At the r2SCAN with HSE06 band edges level, a film of Hf5Si3 on Si(111), with interfacial Mo (remark: this method failed its lab check) shows an n-type SBH of 0.36 eV and a p-type SBH of 0.76 eV.

According to r2SCAN with HSE06 band edges, RuSi on amorphous ZrO2 (remark: a learned potential made the glass; doubtful) has a p-type SBH of 3.723 eV.

According to r2SCAN+rVV10, Ta(110) on WC-ended W2C(110) (ζ-Fe2N structure) (remark: this method failed its lab check) has a work of separation of 5.13 J/m², a W_ad (capped at 2γ_metal) of 5.13 J/m² and a θ_c of 37 deg.

At the HSE06+SOC level, the junction between Mg0.8125Zn0.1875S and Ge, pseudomorphic on Ge(110) (remark: this method failed a lab check: barrier for electrons) shows a ΔE_c (second layer relative to the first layer) of -0.414 eV.